DFT results

HSE12s gives a neutral W vacancy (site 1 of 7) in Ta3W13 (space group Amm2) (32-atom cell) a DOS near EF (about ±0.4 eV) of 0.409 states/eV per atom.
GGA-PBEsol gives the (001) facet of YZr2N3 (space group I4/mmm, tetragonal) (7.0 Å thick) (remark: doubtful) a work function Φ of 2.6 eV.
AM05 predicts that Ge substituting for Si in Nb5Si2P (space group Fmmm) (1 in 8) (remark: doubtful: it includes the strain energy of another functional's geometry) has a ΔE_sub of 0.7 eV.
rVV10 predicts that selenium-site bromine (Br_Se) in a sheet of Pd2Te2SeS (1-in-4 replacement) (remark: doubtful) has a work function Φ of 6.1 eV.
r²SCAN gives a neutral arsenic vacancy (V_As) (site 1 of 3) in In7As5Sb2 (space group Immm, orthorhombic) (28 atoms per supercell) an avg. 1NN radial relaxation around the defect (+ outward, − inward) of 0.224 Å and a maximum displacement of a host atom from its unrelaxed position of 0.265 Å.
LDA gives Cu4ZnCdO8 (space group F-43m) a net magnetization of 0.4 μ_B/atom.
HSE gives InGaNAs (space group Cm) a DOS near EF (about ±0.2 eV) of 0.070 states/eV per atom.
r²SCAN+D3(BJ) predicts that Ba2ZnO3 (space group C2/c, monoclinic) (remark: doubtful: it includes the strain energy of another functional's geometry) has a formation energy from the elements of -2.5 eV/atom.
HSE predicts that a neutral zinc vacancy (V_Zn) in Tl2ZnSiTe4 (space group I-42m, tetragonal) (pure-element reservoirs, 32-atom supercell) (remark: doubtful: it includes the strain energy of another functional's geometry) has an E_form of 3.1 eV.
PET-OMat-S (machine-learned potential) gives the (11-20) facet of Hf2InN (space group R3m, rhombohedral) (6.4 Å thick) a surface energy of 1.6 J m⁻².
r²SCAN predicts that a neutral Mo vacancy in TiMo2Pt (space group P42/mmc) (32-atom cell) has a DOS near EF (about ±0.4 eV) of 1.032 states/eV per atom.
HSE predicts that NbMo2Ir (space group Ama2, orthorhombic) has a DOS near EF (about ±0.4 eV) of 0.771 states/eV per atom.
rVV10 gives a 2D slab of SnTiNb2S8 (space group Cm, monoclinic) (1 layer thick) a work function Φ of 5.9 eV.
HSE06@PBE predicts that the (110) facet of AlAs (8.0 Å thick) has an E_vac − E_CBM of 3.9 eV. In experiments on AlAs (F-43m), the electron affinity is 3.5 eV (approximate value).
r²SCAN+rVV10 predicts that RuSn4 (space group Ccce, orthorhombic) (remark: doubtful: it includes the strain energy of another functional's geometry) has a formation energy from the elements of -0.1 eV/atom.
r²SCAN gives a (111) film of Rh3Ga (about 13 Å thick, with In for the outermost Ga) a DOS near EF (about ±0.2 eV) of 1.138 states/eV per atom.
HSE predicts that Ti substituting for Sc in ScTe2 (space group C2/m) (1 in 10) has a ΔE_sub of 1.3 eV.
HSE gives a neutral lithium interstitial (Li_i) in Na3Mg2BiO6 (space group C2/m, monoclinic) (36 atoms per supercell) a theoretical largest eigenvalue gap in the neighborhood of the Fermi level of 2.646 eV, a theoretical ε(lowest unoccupied) − ε(highest occupied) of 0.733 eV, a M_tot per cell of 1 μ_B and a maximum local spin moment of 0.156 μ_B.
PET-OMat-S (machine-learned potential) gives chlorine-site sulfur (S_Cl) (site 1 of 2) in Na2PbMnCl6 (space group R3, rhombohedral) (1-in-24 replacement) a ΔE_sub of 2.2 eV.
r²SCAN gives the (010) facet of Pb2SeTe (space group C2/m, monoclinic) (4.4 Å thick) an IP of 5.0 eV.
GGA-PBEsol predicts that the (100) surface of NdRh2B2C (space group I4/mmm) (5.7 Å film) has a net magnetization of 0.5 μ_B/atom.
MACE-MPA-0 (machine-learned potential) predicts that Pt2PdB (space group Cmcm, orthorhombic) has a Hill-averaged shear modulus GH of 53.81 GPa, a Young's modulus (Voigt–Reuss–Hill average) of 148.9 GPa, a νH of 0.384, a longitudinal wave velocity of the polycrystalline aggregate of 4.292 km s⁻¹, a polycrystalline shear wave velocity of 1.865 km s⁻¹ and an elastic-constant Debye temperature TD of 262.7 K.
optPBE-vdW predicts that silver-site gold (Au_Ag) (site 4 of 5) in Ag5CuAl4 (space group Pm, monoclinic) (1-in-20 replacement) (remark: doubtful: it includes the strain energy of another functional's geometry) has a ΔE_sub of -0.5 eV.
HLE17 gives the (100) facet of UPb2 (space group Cmmm, orthorhombic) (9.0 Å thick) (remark: doubtful) a work function Φ of 4.3 eV.
DD-RSH-CAM gives Ca3ZnO4 (space group Cmmm, orthorhombic) a theoretical largest eigenvalue gap in the neighborhood of the Fermi level of 5.863 eV and a theoretical ε(lowest unoccupied) − ε(highest occupied) of 5.863 eV.
r²SCAN+rVV10 predicts that the (100) facet of YAuO (space group P4/nmm, tetragonal) (5.7 Å thick) has an E_vac − E_CBM of 3.0 eV.
N12 predicts that a (100) slab of Ta2WMo6 (approximately 12 Å thick, indexed in the unit cell of the ordered structure) has a DOS near EF (about ±0.2 eV) of 0.671 states/eV per atom.
GGA-PBEsol gives the (100) facet of CaMgSb (space group I4/mmm, tetragonal) (6.6 Å thick) a surface energy of 0.9 J m⁻².
LDA predicts that Cu2HfSe3 (space group P21/m) (remark: doubtful: it includes the strain energy of another functional's geometry) has a formation energy from the elements of -0.6 eV/atom.
r²SCAN gives the (100) facet of BaPdCuSb2 (space group P4/nmm, tetragonal) (9.3 Å thick) an average nearest-neighbour interatomic distance of 2.761 Å, a film thickness measured between the outermost atomic centers of 7.290 Å and a shortest nearest-neighbor distance of 2.563 Å.
GGA-PBEsol gives mercury-site lithium (Li_Hg) in Cd2Hg2ZnS5 (space group F222, orthorhombic) (1-in-6 replacement) a ΔE_sub of -0.9 eV.
HSE predicts that the (101) facet of TaNb4Ga3 (space group I4/mcm, tetragonal) (4.5 Å thick) (remark: doubtful: the average over energy may be far from the value at the Fermi level itself, and can even change the other way) has a DOS near EF (about ±0.2 eV) of 0.538 states/eV per atom.